Simulation summary

Within r2SCAN meta-GGA, FeGa6Sn2 (Amm2, No. 38) is found to have a largest atomic magnetic moment of 1.73 μB, a saturation magnetization of 0.00 T, an absolute DOS spin polarization at EF of 0.00 % and an energy gain of the FM state over the most stable alternative spin configuration of -30 meV per magnetic atom.
BrIN2Sr4 (R-3m, No. 166) was studied in r²SCAN+rVV10, where its mass density equals 4.79 g/cc, its decomposition energy (negative if stable) equals 2 meV/atom and its cohesive energy of the solid equals 3.99 eV per atom.
Experimentally, CoAl2O4 (Fd-3m) has a density of 4.44 g/cm³ (spinel, X-ray density). Within r²SCAN+U, cobalt blue (CoAl2O4) is found to have a mass density of 4.41 g/cc and a decomposition energy (negative if stable) of -54 meV/atom.
Within r2SCAN meta-GGA, CGeMn3 (Pm-3m, No. 221) is found to have a mass density of 6.48 g/cc, a decomposition energy (negative if stable) of 53 meV/atom, a cohesive energy of the solid of 4.33 eV per atom and a DOS at EF of 0.67 per eV per atom.
Within derived from the RPA on the volume (on r²SCAN's orbitals), Ba3In(BO3)3 (R-3) is found to have a density calculated in the random-phase approximation of 5.31 g/cc.
Within r²SCAN+rVV10, RbTlGeS3 (C2/m) is found to have a shear modulus G of 8 GPa and a Young's modulus of elasticity of 21 GPa.
Within r2SCAN meta-GGA, Al3Mn4Ti2 (P-3m1, No. 164) is found to have a mass density of 5.15 g/cc, a decomposition energy (negative if stable) of 23 meV/atom, a cohesive energy of the solid of 3.99 eV per atom and a DOS at EF of 0.46 per eV per atom.
Cs2F4Mg (I4/mmm, No. 139) was studied in r2SCAN meta-GGA, where its mass density equals 4.72 g/cc, its decomposition energy (negative if stable) equals 3 meV/atom and its cohesive energy of the solid equals 4.28 eV per atom.
Within AFQMC on cohesion (against r²SCAN), N2SrZr (I4_1/amd, No. 141) is found to have an AFQMC correction to the cohesive energy of 0.06 eV per atom.
Sb2Te2S (R-3m) was studied in HSE06 hybrid DFT, where its calculated smallest direct gap equals 0.46 eV.
Within r2SCAN meta-GGA, CoNiTi2 (P4/mmm, No. 123) is found to have an E_AFM − EFM at the same geometry of -27.9 meV per magnetic atom, a Δ(E_AFM − EFM) per +1% volumetric strain of 0.35 meV per magnetic atom, a ratio of local moment magnitudes in the ferromagnetic state to those in the antiferromagnetic state of 1.01 and an excess volume ΔV/V of the FM configuration over the antiparallel configuration of 0.06 %.
AsHLiY (P4/nmm, No. 129) was studied in r²SCAN+rVV10, where its bulk modulus B0 equals 58 GPa.